DFT results

amorphous oxide of In and Zn in the atomic ratio 2:1, O atom (neighbours In at 2.04 Å (which has 4 O), In at 2.11 Å (6 O), In at 2.20 Å (5 O); 2.5 Å from the defect) at interstitial H (charge -1; as H on metal; nearest metals In at 1.8 Å, In at 1.8 Å, In at 3.2 Å, In at 3.5 Å and In at 3.6 Å)
functional: HSE06 on r2SCAN geometries
remark: such values missed their lab check; a learned potential made the glass; usually not the lowest form at this charge; includes a lasting rearrangement of the glass
oxygen-17 quadrupolar coupling C_Q: 5.91 MHz
quadrupolar asymmetry parameter η<sub>Q</sub>: 0.73